DFT results

When GaTaO3 (space group C2/m) is calculated with HSE06, the computed direct band gap is 3.21 eV, the computed electronic band gap E_g with SOC included is 3.05 eV, the D_calc is 5.61 g/cc and the energy relative to the most stable decomposition products is 147 meV/atom.